DFT results

Formula	Functional	Remark	Result
VB/β-Ga2O3(100) interface	r²SCAN with HSE06 band edges	this method failed its lab check	electron barrier 0.12 eV; hole barrier 4.06 eV
Mg5Ga2/SiGe(100) interface	r²SCAN with HSE06 band edges	this method failed its lab check	electron barrier 0.49 eV; hole barrier 0.54 eV
Rh2Ge/GaAs(110) interface	r²SCAN with HSE06 band edges	this method failed a lab check: a barrier's change between two contacts on one III–V crystal; this method failed a lab check: a barrier's change between two nitrides or other such compounds on Si or Ge	electron barrier 0.57 eV; hole barrier 0.66 eV
scheelite-structured CaMoO4(001) covered by Pd(111)	r²SCAN+rVV10 with HSE06 band edges	-	electron barrier 1.14 eV
V4As3/β-Ga2O3(100) interface	r²SCAN with HSE06 band edges	this method failed its lab check	electron barrier 0.64 eV; hole barrier 3.55 eV
RhSi/InAs(110) interface	r²SCAN with HSE06 band edges	this method failed a lab check: a barrier's change between two contacts on one III–V crystal; this method failed a lab check: a barrier's change between two nitrides or other such compounds on Si or Ge	electron barrier -0.39 eV; hole barrier 0.64 eV
β′-NbRu(111)/rhombohedral SrCN2(01-12) interface	r²SCAN+rVV10 with HSE06 band edges	this method failed a lab check: a barrier's change between two metals on one substrate	electron barrier 1.22 eV; hole barrier 3.18 eV
WSi2/c-BN(001) interface	r²SCAN with HSE06 band edges	this method failed its lab check	electron barrier 3.06 eV; hole barrier 2.72 eV
Ti5Ge3/3C-SiC(100) interface	r²SCAN with HSE06 band edges	this method failed its lab check	electron barrier 0.59 eV; hole barrier 1.63 eV
ML WSe2/CoSi2(111)	r²SCAN+rVV10 with HSE06 band edges	this method failed a lab check: a barrier's change between two contacts, against spectra	electron barrier 1.465 eV; hole barrier 0.285 eV
trigonal Ti6O(0001)/hexagonal MoS2(0001) interface	r²SCAN+rVV10 with HSE06 band edges	this method failed a lab check: a barrier's change between two metals on one substrate	electron barrier 0.70 eV; hole barrier 0.75 eV
AuCu3-type TmIn3(110)/chalcopyrite AgInTe2(110) interface	r²SCAN+rVV10 with HSE06 band edges	this method failed a lab check: a barrier's change between two metals on one substrate; 4f levels left out	electron barrier 0.04 eV; hole barrier 0.75 eV
amorphous B0.9Ti0.1O1.55 in contact with ML MoS2	r²SCAN with hybrid band edges	a learned potential made the glass; this method failed its lab check	electron barrier 2.406 eV; hole barrier 4.178 eV
hexagonal AuSn(10-11)/cubic RbCaF3(100) interface	r²SCAN+rVV10 with HSE06 band edges	this method failed a lab check: a barrier's change between two metals on one substrate	electron barrier 3.91 eV; hole barrier 4.81 eV
YGa2/ZnO(0001) interface	r²SCAN with HSE06 band edges	this method failed its lab check	electron barrier -0.85 eV; hole barrier 3.35 eV
sinoite-structured Si2N2O(110) covered by RuAl(110)	r²SCAN+rVV10 with HSE06 band edges	-	electron barrier 4.08 eV
matlockite-structured LaOBr(001) covered by Ta(110)	r²SCAN+rVV10 with HSE06 band edges	-	electron barrier 1.24 eV
tetragonal BaNb4O6(001)/orthorhombic In4Se3(010) interface	r²SCAN+rVV10 with HSE06 band edges	this method failed a lab check: a barrier's change between two metals on one substrate	electron barrier 0.12 eV; hole barrier 0.50 eV
wurtzite-structured BeO(11−20) covered by Ta(110)	r²SCAN+rVV10 with HSE06 band edges	-	electron barrier 4.63 eV
Al2O3(100) (β-gallia type) covered by Ta(110)	r²SCAN+rVV10 with HSE06 band edges	-	electron barrier 2.12 eV
hexagonal Zr5Si3(10-10)/tetragonal HgCdTe2(100) [zincblende (110)] interface	r²SCAN+rVV10 with HSE06 band edges	this method failed a lab check: a barrier's change between two metals on one substrate	electron barrier -0.38 eV; hole barrier 0.81 eV
tetragonal NbPd3(001)/NaCl-type LuN(100) interface	r²SCAN+rVV10 with HSE06 band edges	this method failed a lab check: a barrier's change between two metals on one substrate	electron barrier -0.20 eV; hole barrier 1.26 eV
Ru2Si/H-terminated diamond(111) interface	r²SCAN with HSE06 band edges	this method failed its lab check	electron barrier 4.77 eV; hole barrier 0.52 eV
rhombohedral HgIn(01-12)/stannite Cu2CdSnTe4(103) interface	r²SCAN+rVV10 with HSE06 band edges	this method failed a lab check: a barrier's change between two metals on one substrate	electron barrier 0.20 eV; hole barrier 0.31 eV